{"compound": "CsCl-type LuAu", "system": "(110)-oriented surface, 9.8 Å thick layer", "method": "PBEsol", "surface energy [J/m²]": 1.18}
{"compound": "Pb3HgSeTe3", "space_group": "Amm2, orthorhombic", "system": "(010)-oriented surface, 12.1 Å thick layer", "method": "MACE-MPA-0 (machine-learned potential)", "surface energy [J/m²]": 0.14}
{"compound": "CsLiTeO4", "space_group": "I-4, tetragonal", "system": "(100)-oriented surface, 12.1 Å thick layer", "method": "PET-MAD-S 1.6+D3(BJ) (machine-learned potential)", "surface energy [J/m²]": 0.37}
{"compound": "half-Heusler LiCdAs", "space_group": "F-43m", "system": "(110) surface, 4.5 Å film", "method": "PBE", "surface energy [J/m²]": 0.43}
{"compound": "Zr2CN", "space_group": "P4/mmm, tetragonal", "system": "(110)-oriented surface, 6.9 Å thick layer", "method": "PBE", "remark": "doubtful: it includes the strain energy of another functional's geometry", "surface energy [J/m²]": 1.43}
{"compound": "BaTiNi2Sb2", "space_group": "R3m, rhombohedral", "system": "(11-20)-oriented surface, 6.4 Å thick layer", "method": "PBE", "remark": "doubtful: it includes the strain energy of another functional's geometry", "surface energy [J/m²]": 0.87}
{"compound": "L12 ZrIr3", "space_group": "Pm-3m", "system": "(111) surface, 4.6 Å film", "method": "LDA", "surface energy [J/m²]": 2.99}
{"compound": "Li2FCl", "space_group": "P3m1", "system": "(11-20) surface, 10.7 Å film", "method": "PBE", "surface energy [J/m²]": -0.04}
{"compound": "Co2NiSi6", "space_group": "P-3m1, trigonal", "system": "(10-10)-oriented surface, 13.1 Å thick layer", "method": "PBEsol", "surface energy [J/m²]": 2.14}
{"compound": "CoNiGeSi", "space_group": "P2_1, monoclinic", "system": "(100)-oriented surface, 4.6 Å thick layer", "method": "PBE", "surface energy [J/m²]": 0.94}
{"compound": "Ga2AlSb3", "space_group": "P3m1, trigonal", "system": "(11-20)-oriented surface, 6.5 Å thick layer", "method": "LDA", "surface energy [J/m²]": 0.69}
{"compound": "InGaMgO4", "space_group": "R3m, rhombohedral", "system": "(11-20)-oriented surface, 6.7 Å thick layer", "method": "PBEsol", "surface energy [J/m²]": 1.21}
{"compound": "In2NSb", "space_group": "R3m, rhombohedral", "system": "(11-20)-oriented surface, 7.8 Å thick layer", "method": "PBE", "remark": "doubtful: it includes the strain energy of another functional's geometry", "surface energy [J/m²]": 0.09}
{"compound": "Hf3NbN4", "space_group": "C2/m, monoclinic", "system": "(100)-oriented surface, 15.5 Å thick layer", "method": "r2SCAN", "remark": "doubtful: it includes the strain energy of another functional's geometry", "surface energy [J/m²]": 2.79}
{"compound": "Pt2GeSi", "space_group": "P2_1/m, monoclinic", "system": "(010)-oriented surface, 7.4 Å thick layer", "method": "PET-OMat-S (machine-learned potential)", "surface energy [J/m²]": 1.15}
{"compound": "TiSnSe4", "space_group": "Imma, orthorhombic", "system": "(110)-oriented surface, 7.8 Å thick layer", "method": "r2SCAN", "remark": "doubtful: it includes the strain energy of another functional's geometry", "surface energy [J/m²]": 0.24}
{"compound": "scheelite-type silver(I) perrhenate", "system": "(001)-oriented surface, 11.6 Å thick layer", "method": "PBE", "surface energy [J/m²]": 0.16}
{"compound": "VMnP", "space_group": "P4/nmm, tetragonal", "system": "(100)-oriented surface, 8.7 Å thick layer", "method": "PBE", "remark": "doubtful", "surface energy [J/m²]": 2.08}
{"compound": "InGaZnO4 (indium gallium zinc oxide)", "space_group": "R3m, rhombohedral", "system": "(11-20)-oriented surface, 8.4 Å thick layer", "method": "r²SCAN+rVV10", "surface energy [J/m²]": 1.44}
{"compound": "GaAl4Sb5", "space_group": "Imm2, orthorhombic", "system": "(100)-oriented surface, 6.5 Å thick layer", "method": "PET-OMAD-S+D3(BJ) (machine-learned potential)", "surface energy [J/m²]": 0.84}
{"compound": "PdNiGe", "space_group": "Pmn2_1, orthorhombic", "system": "(100)-oriented surface, 7.8 Å thick layer", "method": "PBEsol", "surface energy [J/m²]": 1.54}
{"compound": "ZrTaC2", "space_group": "P4/mmm, tetragonal", "system": "(110)-oriented surface, 6.9 Å thick layer", "method": "LDA", "remark": "doubtful: it includes the strain energy of another functional's geometry", "surface energy [J/m²]": 1.92}
{"compound": "YSc2In2N5", "space_group": "C2/m, monoclinic", "system": "(100)-oriented surface, 19.0 Å thick layer", "method": "PBE", "surface energy [J/m²]": 2.00}
{"compound": "SrHfZn2", "space_group": "P4/mmm", "system": "(110) surface, 7.4 Å film", "method": "MACE-MPA-0 (machine-learned potential)", "surface energy [J/m²]": 0.72}
{"compound": "LuTaO4 (lutetium orthotantalate)", "space_group": "Pc, monoclinic", "system": "(010)-oriented surface, 10.2 Å thick layer", "method": "PBE", "surface energy [J/m²]": 0.65}
{"compound": "Al (aluminium)", "system": "(001)-oriented surface, 4.0 Å thick layer", "measured": "Al (Fm-3m): mean surface energy 0.98 J/m² (crystal-vapor)", "method": "r²SCAN+D3(BJ)", "surface energy [J/m²]": 1.34}
{"compound": "w-BN", "space_group": "P63mc", "system": "(10-10) surface, 8.8 Å film", "method": "r2SCAN", "remark": "doubtful: it includes the strain energy of another functional's geometry", "surface energy [J/m²]": 2.14}
{"compound": "MgHf2O5", "space_group": "Cmcm, orthorhombic", "system": "(010)-oriented surface, 10.4 Å thick layer", "method": "r2SCAN", "remark": "doubtful: it includes the strain energy of another functional's geometry", "surface energy [J/m²]": 1.89}
{"compound": "TiVSi4", "space_group": "P2_1/m, monoclinic", "system": "(010)-oriented surface, 3.6 Å thick layer", "method": "LDA", "remark": "doubtful: it includes the strain energy of another functional's geometry", "surface energy [J/m²]": 2.03}
{"compound": "WMoSi4", "space_group": "P2_1/m, monoclinic", "system": "(010)-oriented surface, 4.6 Å thick layer", "method": "PET-OMat-S (machine-learned potential)", "surface energy [J/m²]": 2.03}
{"compound": "CuPt-ordered InGaAs2", "system": "(11-20)-oriented surface, 6.3 Å thick layer", "method": "PBEsol", "remark": "doubtful: it includes the strain energy of another functional's geometry", "surface energy [J/m²]": 0.62}
{"compound": "Hf2ZrCN2", "space_group": "I4mm, tetragonal", "system": "(110)-oriented surface, 4.5 Å thick layer", "method": "SevenNet-0 (machine-learned potential)", "surface energy [J/m²]": 1.29}